First-principles data

At the PBEsol level, Os₂PO₅ (I4₁/amd) shows an optical extinction coefficient at a wavelength of 589 nm of 1.203, a n(193 nm) of 2.644 and an optical extinction coefficient at a wavelength of 193 nm of 0.702.